Calculated properties

Ga2AlP2Sb (Cm), in the Ga2AlP2As lattice by DFT (PBEsol) -> average nearest-neighbor distance 2.341 Å, avg. NN distance at the Sb site (4 neighbors) 2.553 Å
xenotime YPO4, in the LuPO4 lattice by DFT (PBEsol) -> average nearest-neighbor distance 1.660 Å, avg. NN distance at the Y site (8 neighbors) 2.302 Å
MgZn2O3 (I4/mmm), ε = -2.25% along [001], all other strain components zero by DFT (PBEsol) -> average nearest-neighbor distance 2.070 Å, minimum distance from O to its nearest neighbors 2.062 Å, longest O–X distance (X = first-shell neighbor) 2.128 Å
NiGa2 (P-3m1), in the NiAl2 lattice by DFT (PBEsol) -> average nearest-neighbor distance 2.453 Å, avg. NN distance at the Ga site (3 neighbors) 2.453 Å
Ba2N (R-3m), +6.75% shear strain between [11-20] and [0001] by DFT (PBEsol) -> average nearest-neighbor distance 2.703 Å, minimum distance from N to its nearest neighbors 2.703 Å, longest N–X distance (X = first-shell neighbor) 2.707 Å
CaPd2Si2 (I4/mmm), in the CaNi2Si2 lattice by DFT (PBEsol) -> average nearest-neighbor distance 2.430 Å, avg. NN distance at the Pd site (4 neighbors) 2.356 Å
CrB-type NbB, +2.25% [010]/[001] shear strain by DFT (PBEsol) -> average nearest-neighbor distance 2.122 Å, minimum distance from B to its nearest neighbors 1.856 Å, longest B–X distance (X = first-shell neighbor) 1.900 Å
Ag3Rh (P-6m2), in the Ru3Rh lattice by DFT (PBEsol) -> average nearest-neighbor distance 2.632 Å, avg. NN distance at the Ag site (12 neighbors) 2.667 Å
In2AlPSb2 (I-4m2), on the lattice of Ga2AlPSb2 by DFT (PBEsol) -> average nearest-neighbor distance 2.507 Å, avg. NN distance at the In site (4 neighbors) 2.571 Å
antifluorite Rb2S (Fm-3m), (110) biaxial strain, ε_∥ = +2.4%, ε_⊥ = 0 by DFT (PBEsol) -> average nearest-neighbor distance 3.354 Å, minimum distance from Rb to its nearest neighbors 3.354 Å, longest Rb–X distance (X = first-shell neighbor) 3.392 Å
CaCuO2 (P4/mmm), +2% biaxial strain in the (100) plane, other dimensions held by DFT (PBEsol) -> average nearest-neighbor distance 2.065 Å, minimum distance from O to its nearest neighbors 1.909 Å, longest O–X distance (X = first-shell neighbor) 1.947 Å
LuZnSn (F-43m), in the LuAuSn lattice by DFT (PBEsol) -> average nearest-neighbor distance 2.840 Å, avg. NN distance at the Zn site (8 neighbors) 2.840 Å
AgAlS2 (P3m1), ε = +1.5% along [0001], all other strain components zero by DFT (PBEsol) -> average nearest-neighbor distance 2.410 Å, minimum distance from Ag to its nearest neighbors 2.417 Å, longest Ag–X distance (X = first-shell neighbor) 2.680 Å
Ti4CN2 (I4/mmm), in the Hf4CN2 lattice by DFT (PBEsol) -> average nearest-neighbor distance 2.181 Å, mean first-shell distance at the Ti site 2.247 Å
Pt (Fm-3m), ε = -2.4% along [110], all other strain components zero by DFT (PBEsol) -> average nearest-neighbor distance 2.704 Å, minimum distance from Pt to its nearest neighbors 2.704 Å, longest Pt–X distance (X = first-shell neighbor) 2.770 Å
IrSi (Pnma), in the NiSi lattice by DFT (PBEsol) -> average nearest-neighbor distance 2.289 Å, avg. NN distance at the Ir site (10 neighbors) 2.469 Å